[PBEsol] HfSiC2 (space group P3m1): volume = 13.1 Å³/atom